First-principles data

| Crystal | Case | Theory | Remark | E<sub>diss</sub> at 0 K [eV] |
|---|---|---|---|---|
| gas-phase dissociation Mo(CO)4(py)⁺ → Mo(CO)4 + pyridine⁺ | py: pyridine | ωB97M-V//ωB97X-D3(BJ) | not checked against measurements; far from the other functionals | 3.76 |
| gas-phase dissociation NiCl2(tmeda)⁺ → NiCl(tmeda)⁺ + Cl | tmeda: tetramethylethylenediamine | ωB97M-V//ωB97X-D3(BJ) | not checked against measurements; a ground state's spin is unsure | 1.32 |
| gas-phase dissociation CrCp(OH)⁻ → Cr(OH) + Cp⁻ | - | ωB97M-V//ωB97X-D3(BJ) | not checked against measurements | 2.05 |
| gas-phase dissociation Mg(NH2)(NHtBu)⁻ → Mg(NH2)⁻ + NHtBu | - | ωB97M-V//ωB97X-D3(BJ) | not checked against measurements | 2.45 |
| the gas-phase dissociation TiF2(NMe2)2⁺ → TiF2(NMe2) + NMe2⁺ (rearranged) | - | ωB97M-V//ωB97X-D3(BJ) | not checked against measurements | 1.07 |
| gas-phase dissociation WCl5(NCMe)⁻ → WCl4(NCMe)⁻ (rearranged) + Cl | NCMe: acetonitrile | ωB97M-V//ωB97X-D3(BJ) | not checked against measurements; the ion may have a lower form | 3.48 |
| gas-phase dissociation Pt(CO)3(PMe3)⁺ → Pt(CO)3 + PMe3⁺ | - | ωB97M-V//ωB97X-D3(BJ) | not checked against measurements | 1.90 |
| gas-phase dissociation Sc(NHMe)3⁺ → Sc(NHMe)2⁺ + NHMe | - | ωB97M-V//ωB97X-D3(BJ) | not checked against measurements | 1.90 |
| gas-phase dissociation Nb(O)H(OiPr)2⁻ → NbO(OiPr)2⁻ + H | - | ωB97M-V//ωB97X-D3(BJ) | not checked against measurements | 2.82 |
| gas-phase dissociation TeCl(NEt2)⁻ → TeCl + NEt2⁻ | - | ωB97M-V//ωB97X-D3(BJ) | not checked against measurements | 2.73 |
| gas-phase dissociation TeMe(OtBu)⁺ → TeMe + OtBu⁺ (rearranged) | - | ωB97M-V//ωB97X-D3(BJ) | not checked against measurements | 0.51 |
| gas-phase dissociation MnCp(CO)2(NH3)⁺ → Mn(CO)2(NH3) + Cp⁺ | - | ωB97M-V//ωB97X-D3(BJ) | not checked against measurements; the double hybrid and the other functionals disagree; spin-contaminated | 6.13 |